Simulation summary

MgGa3 [P63/mmc], neutral Mg vacancy, 24-atom cell, Mg-rich / SCAN (remark: doubtful: it includes the strain energy of another functional's geometry) / defect formation enthalpy ΔH_f: 0.50 eV